First-principles data

MgLaSn (space group P4/nmm), (100) face, t_film = 13.8 Å
functional: DFT-PBEsol
specific surface energy: 1.02 J m⁻²

Ru2Ir2CuAl3 (space group R-3m), (11-20) surface, 6.3 Å film
functional: DFT (r2SCAN)
average DOS within approximately ±0.2 eV of the Fermi level: 0.960 states/eV per atom

Ni2Si (space group Pmmn), neutral nickel antisite on the silicon site (Ni_Si), 36-atom host supercell
functional: DFT-PBEsol
average DOS within approximately ±0.4 eV of the Fermi level: 0.666 states/eV per atom

Hf5In (space group P4/mmm), (110) face, t_film = 4.4 Å
functional: MS-B86bl
average DOS within approximately ±0.2 eV of the Fermi level: 1.010 states/eV per atom

IrNiSi (space group P4/nmm)
functional: DFT (r2SCAN)
average DOS within approximately ±0.4 eV of the Fermi level: 0.787 states/eV per atom

PdIn (space group C2/m)
functional: DFT (r2SCAN)
a-axis length: 13.15 Å
unit-cell edge length b: 4.433 Å
lattice constant c: 7.585 Å

In5Al3PSb7 (space group Pm), Bi substituting for Sb (site 4 of 7), 1 in 14
functional: hybrid DFT (HSE06)
remark: doubtful: it includes the strain energy of another functional's geometry
energy of substitution: 0.46 eV

FeSc2SiGe (space group Imm2)
functional: r2SCAN+rVV10
remark: doubtful: it includes the strain energy of another functional's geometry
ΔE_mix vs. Immm FeSc2Si2 and Immm FeSc2Ge2: 30.29 meV/atom